Task: estimate the r2SCAN result for the (10-10) surface plane of strontium magnesium silicide (Sr3MgSi8) in R32, #155.
Answer: surface energy γ 0.71 J/m2